First-principles data

atomic N adsorbed on Ru(0001) precovered with 2.9 tmm per nm², 1.02 nm² cell, tmm: trimethylenemethane by rev-vdW-DF2 => shortest N-Ru distance (adsorbate N, surface Ru) 1.89 angstrom